Compound; Case; Theory; Remark; Infrared intensity per cell for polarization perpendicular to the surface [km/mol]
otherwise H-terminated Si(111); "band of the rock of GeH3 bonded to Si (mixed with the motion of the slab's own bonds; 2 modes per cell) at the reacting site after the step GeH4(g) → GeH3* + H* (at two neighbouring top atoms (bare Si and bare Si)), cell area 1.2 nm²"; PBEsol; "not checked against measurements; the product may have lower forms; less sure, as it couples to atoms that were held"; 0.0